Calculated properties

a-Se-As-Ge (33 at.% As and 6 at.% Ge, balance Se)
functional: r2SCAN with HSE06's shift
remark: a learned potential made the glass
index of refraction at 1550 nm: 2.733

amorphous silicon lanthanum phosphorus oxide (Si0.54La0.34P0.12O1.89)
functional: DFT-r2SCAN
remark: a learned potential made the glass
static dielectric constant: 9.38

amorphous silicon zinc germanium aluminum oxide (Si0.42Zn0.29Ge0.17Al0.12O1.65)
functional: r2SCAN+rVV10
remark: a learned potential made the glass
gravimetric density: 3.410 g/cm3
elastic modulus (E): 65.1 GPa
⟨CN_cation⟩: 4.11
mean bond length: 1.780 Å
formation energy per atom: -2.44 eV per atom

amorphous aluminum yttrium silicon oxide (Al0.55Y0.36Si0.09O1.545)
functional: DFT-HSE06
remark: a learned potential made the glass
calculated energy gap including band tails: 5.33 eV

amorphous Hf40Ba34La26 oxide
functional: r2SCAN+rVV10
remark: a learned potential made the glass
gravimetric density: 6.957 g/cm3
elastic modulus (E): 73.0 GPa
⟨CN_cation⟩: 6.36
mean bond length: 2.440 Å
formation energy per atom: -3.55 eV per atom

a-ITZO (Sn:Zn:In = 49:26:25)
functional: r2SCAN with HSE06's shift
remark: a learned potential made the glass
index of refraction at 633 nm: 2.093

amorphous silicon scandium aluminum titanium oxide (Si0.36Sc0.28Al0.26Ti0.1O1.73)
functional: a learned potential
specific mass: 2.886 g/cm3
atomic density: 76.31 atoms/nm³
⟨CN_cation⟩: 4.662

amorphous tin indium silicon tungsten oxide (Sn0.56In0.24Si0.12W0.08O1.96)
functional: r2SCAN with HSE06's shift
remark: a learned potential made the glass
calculated optical band gap (Tauc): 2.97 eV
index of refraction at 633 nm: 2.000

a-SiON (36.7 at.% Si, 43 at.% O and 20.3 at.% N)
functional: r2SCAN with HSE06's shift
remark: a learned potential made the glass
calculated optical band gap (Tauc): 5.46 eV
index of refraction at 633 nm: 1.664

amorphous hafnium silicon tantalum niobium oxide (Hf0.3Si0.3Ta0.24Nb0.16O2.2)
functional: r2SCAN+rVV10
remark: a learned potential made the glass
gravimetric density: 5.819 g/cm3
elastic modulus (E): 89.2 GPa
⟨CN_cation⟩: 5.26
mean bond length: 1.929 Å
formation energy per atom: -3.15 eV per atom

amorphous Si81Al19 oxynitride with 30% N
functional: r2SCAN with HSE06's shift
remark: a learned potential made the glass
calculated optical band gap (Tauc): 5.76 eV
index of refraction at 633 nm: 1.691

a-Se-Te-Ge (33 at.% Te and 17 at.% Ge, balance Se)
functional: r2SCAN with HSE06's shift
remark: a learned potential made the glass
index of refraction at 1550 nm: 3.162

amorphous lanthanum aluminum hafnium scandium oxide (La0.44Al0.25Hf0.23Sc0.08O1.615)
functional: r2SCAN+rVV10
remark: a learned potential made the glass
gravimetric density: 6.162 g/cm3
elastic modulus (E): 98.3 GPa
⟨CN_cation⟩: 5.92
mean bond length: 2.245 Å
formation energy per atom: -3.63 eV per atom

a-Sb-Te-As (38 at.% Te and 22 at.% As, balance Sb)
functional: r2SCAN with HSE06's shift
remark: a learned potential made the glass; this method failed a lab check: Tauc gap, between like materials
calculated optical band gap (Tauc): 0.567 eV

a-ITZO (In:Zn:Sn = 81:11:8)
functional: r2SCAN with HSE06's shift
remark: a learned potential made the glass
index of refraction at 633 nm: 2.143

amorphous tantalum hafnium titanium zirconium oxide (Ta0.47Hf0.3Ti0.12Zr0.11O2.235)
functional: r2SCAN with HSE06's shift
remark: a learned potential made the glass
calculated optical band gap (Tauc): 4.57 eV
index of refraction at 633 nm: 2.101

Co-Ni-B-Ta amorphous alloy (33 at.% Ni, 25 at.% B and 5 at.% Ta, balance Co)
functional: DFT-r2SCAN
remark: a learned potential made the glass
gravimetric density: 9.009 g/cm3
mean coordination: 12.0
mean bond length: 2.393 Å
formation energy per atom: -0.0668 eV per atom

a-SiYBON (30.2 at.% Si, 7.1 at.% Y, 2 at.% B, 34.7 at.% O and 26.1 at.% N)
functional: DFT-r2SCAN
remark: a learned potential made the glass
static dielectric constant: 7.99

a-Si37B18C5H40 (at.%, 1.777 g/cc)
functional: r2SCAN+rVV10
remark: a learned potential made the glass
elastic modulus (E): 60.0 GPa
mean coordination: 4.51
mean bond length: 2.133 Å
formation energy per atom: 0.101 eV per atom
pressure: 0.56 GPa

amorphous Ge14Te64S22
functional: r2SCAN with HSE06's shift
remark: a learned potential made the glass; this method failed a lab check: Tauc gap, between like materials
calculated optical band gap (Tauc): 0.816 eV

amorphous hafnium zirconium aluminum yttrium oxide (Hf0.49Zr0.22Al0.16Y0.13O1.855)
functional: r2SCAN with HSE06's shift
remark: a learned potential made the glass
calculated optical band gap (Tauc): 5.35 eV
index of refraction at 633 nm: 2.049

a-SiZrON (27.8 at.% Si, 7.8 at.% Zr, 50.9 at.% O and 13.5 at.% N)
functional: r2SCAN with HSE06's shift
remark: a learned potential made the glass
calculated optical band gap (Tauc): 4.61 eV
index of refraction at 633 nm: 1.769

a-Sb-Te-As (34 at.% Te and 22 at.% As, balance Sb)
functional: r2SCAN with HSE06's shift
remark: a learned potential made the glass
index of refraction at 1550 nm: 5.525

a-Te-Se-Ge (37 at.% Se and 19 at.% Ge, balance Te)
functional: r2SCAN with HSE06's shift
remark: a learned potential made the glass
index of refraction at 1550 nm: 3.245